a Wulff-shaped particle of θ (C2/m) Al2O3 (bare, from bulk and surface energies alone) was studied in PBEsol on r2SCAN+rVV10 geometries (remark: the same calculation in r2SCAN+rVV10 missed its lab check), where its equivalent sphere diameter below which it is more stable than the α (corundum, R-3c) phase (at that phase's density) equals 3.4 nm.